| formula | space group | case | method | remark | result |
|---|---|---|---|---|---|
| amorphous phase of InGaZnO₄ (270 K/ps quench) | - | O atom (bonded to 1 In and 2 Ga; 2.82 Å from the defect) at an O vacancy holding one H (charge +1; as H on metal; the missing O was bonded to 2 In, 1 Ga and 1 Zn; nearest metals Ga at 1.8 Å, Zn at 2.2 Å, In at 2.6 Å, In at 2.8 Å and Ga at 3.3 Å) | DFT-r2SCAN | not checked against measurements; a learned potential made the glass; without the cell's charged background, about 0.2 eV higher per unit of positive charge; with the core hole its sign may differ | O 1s binding energy shift without final-state effects, relative to the O average in the defect-free film 0.16 eV; initial-state oxygen 1s core-electron binding energy minus that of the same atom without the defect -0.02 eV |
| Ti_3 on clean tetragonal W₂N(001) (β-Mo₂N structure) | - | lowest form found, unreacted with the surface | DFT-PBEsol | the same calculation in r2SCAN+rVV10 missed its lab check; rests on an intact structure that is metastable against reacting with the surface; the surface is metastable, as it has a lower form | E_b/n relative to isolated adatoms (positive = attractive) 0.28 eV; E_detach (one atom to an isolated adatom) 0.50 eV; energy per atom relative to the bulk metal 0.06 eV; E_bind per atom, free-atom reference (positive = stable) 5.76 eV |
| copper dialuminide (CuAl₂) | I4/mcm | randomly placed interstitial H atoms, 6.2 per 100 lattice sites | r2SCAN on PBEsol geometries | - | rough proportion of the projected density of states (PDOS) at the Fermi energy due to copper 55 %; rough proportion of the projected density of states (PDOS) at the Fermi energy due to aluminum 45 %; rough proportion of the projected density of states (PDOS) at the Fermi energy due to hydrogen 1 % |
| polar orthorhombic (Pca21) Hf0.5Zr0.5O2 with Mg on 6.25% of the cation sites and compensating vacancies on 3.12% of the O sites | - | (001) film at 0% biaxial strain, one quasi-random Hf15Zr15Mg2O62 cell | DFT-PBEsol | not checked against measurements | cell length a 5.214 Å; lattice parameter b 5.040 Å; c 5.071 Å |
| α-cristobalite SiO2(101) with 4.9 single silanols per nm² | - | etch step (*O)Si(OH)3 + H2O(g) → *OH + Si(OH)4(g) (H2O breaking the last Si-O back bond; once the site has reacted with 2 H2O), 1.63 nm² cell | transition-state theory on HSE06-D3(BJ)//r2SCAN+rVV10 with a ωB97M-V cluster correction | r2SCAN+rVV10 missed its lab check on barriers; a higher saddle may lie on the way | log10 of the forward rate per vacant site (s⁻¹) from the gas at a reactant partial pressure of 1 Torr and 250 °C -8.2; log10 of the forward rate per vacant site (s⁻¹) from the gas at a reactant partial pressure of 1 Torr and 600 °C -4.1; common logarithm of the rate coefficient in s⁻¹ for crossing the barrier from the adsorbed state at 25 °C -15.9; common logarithm of the rate coefficient in s⁻¹ for crossing the barrier from the adsorbed state at 250 °C -3.5; common logarithm of the rate coefficient in s⁻¹ for crossing the barrier from the adsorbed state at 600 °C 3.1 |
| H + Ne system (two neutral atoms in free space) | - | lowest electronic state found, relative to the separate atoms | scalar-relativistic PBE0 | not checked against measurements | interaction potential at an internuclear distance of 2 Å 0.154 eV; interaction potential at an internuclear distance of 2.2 Å 0.077 eV; interaction potential at an internuclear distance of 2.4 Å 0.037 eV |
| the gas-phase dissociation SiF3(OCH2CF3) → SiF2(OCH2CF3) + F | - | - | PBE0-D3(BJ)//ωB97X-D3(BJ) | not checked against measurements | ΔE_diss(0 K) 6.72 eV |
| hcp Ru(0001) / δ-Ni2Si(010) junction | - | listed from the bottom up, matched at 11:2 surface cells, strained by up to 1.8%, each crystal's close-packed rows turned from the last one's by 1° | RPBE | the same calculation in r2SCAN missed its lab check; an idealized interface | interfacial work of adhesion, Ni₂Si overlayer on Ru 3.52 J/m2 |
| Ti(OEt)4 adsorbed on hydroxylated α-Al2O3(0001), with 15.3 bridging OH per nm² | - | coverage 0.73 per nm², intact | HSE06-D3//r2SCAN+rVV10 | not checked against measurements; counts from the monomer, though the vapour can be largely dimers | ΔE_ads (negative means binding) -1.71 eV |
| M-phase (P21/c) Hf₀.₅Zr₀.₅O₂ (-111) film with 5 layers of metal ions and vacuum on both sides | - | Hf and Zr in alternate planes, with 3 H2O taken up on each face per 44 Å² cell | one-shot HSE06 on r2SCAN+rVV10 orbitals and geometries | not checked against measurements; sensitive to the arrangement of H | shift in bulk-based ionization potential from the bare-slab value (averaged over both surfaces) -1.07 eV |
| Co(CH3C(O)CHC(CH2)O)(acac) adsorbed on Co/Si-terminated CoSi(100) | - | acac: acetylacetonate | rev-vdW-DF2 | this method missed its lab check | energy of formation from Co(s), CH₄(g), H₂O(g) and H₂(g) 8.97 eV |
| Si substituting for Mo at the Σ3 (111)[1-10] symmetric tilt grain boundary in bcc Mo | - | one Si atom per 0.17 nm² of boundary, pulled along its normal at 0 K with the lateral lattice held, 30-site bicrystal 4.5 Å across at its narrowest with boundaries 14 Å apart, strain counted from the clean bicrystal's length | DFT-r2SCAN | not fully relaxed | maximum void radius under 15% tensile strain, atomic radii not subtracted 2.8 Å; largest lateral slip between neighbouring atoms (at 15% strain) 0.4 Å |